With PBEsol, we obtain for cubic Fe4V3NbSb4 (space group P-43m) a vt (polycrystal) of 2.814 km s⁻¹ and a Debye temperature ΘD from the average sound velocity of 373.2 K.